Simulation summary

Crystal; Symmetry; System; Theory; Remark; Result
ScPt5As; P4/mmm; on the lattice of ScPt5P; HSE; -; calculated band gap 0.00 eV
Au8Li; I4/mmm; -; GGA-PBEsol; -; volume 16.5 Å³/atom
MgTi4N5; Immm; -; MS-PBEl; -; calculated band gap 0.00 eV
AgHF2; P6_3/mmc; +2.4% biaxial strain in the (0001) plane; MS1; -; mean electron effective mass 0.58 m_e
L12 NbCo3; Pm-3m; -1.6% uniaxial strain along [001]; SCAN; -; "density of states within about 0.2 eV of the Fermi level 0.693 states/eV per atom; mean Fermi velocity 3.063 10⁵ m/s"
CoNi5; P4/mmm; -; GGA-PBEsol; -; volume 10.4 Å³/atom
WIr5; Amm2; -; vdW-DF3-opt2; -; calculated band gap 0.00 eV
Sc4SbS3; Pmm2; -; MACE-MPA-0 (machine-learned potential); without LO-TO splitting; highest zone-center phonon frequency 271 cm-1
NbMo3Se6Te2; P3m1; -; PET-OMAD-S (machine-learned potential); doubtful: it includes the strain energy of another functional's geometry; formation energy -0.62 eV/atom
La4As2SbBi; P2/m; -1.2% uniaxial strain along [100]; PET-OMAD-S (machine-learned potential); -; volume 31.8 Å³/atom
FeSn2C6P6; P-31m; -; r2SCAN0; -; calculated band gap 1.98 eV
MgZn2O3; P3m1; -; SevenNet-l3i5+D3(BJ) (machine-learned potential); -; volume 12.1 Å³/atom